With TASK, we obtain for a near-interface V_Ga for SiO2 on polar-face Al0.25Ga0.75N (5.8 Å into the Al0.25Ga0.75N from interface 1, the metal face, (0001), of Al0.25Ga0.75N against SiO2, at a site bonded to 4 N) (remark: one site in one model; not converged with the cell's size; an unsure charge correction; the same calculation in HSE06 missed its lab check) an energy of the -1/-2 transition level relative to the valence-band edge of Al0.25Ga0.75N of 1.45 eV and an energy of the -2/-3 transition level relative to the valence-band edge of Al0.25Ga0.75N of 1.80 eV.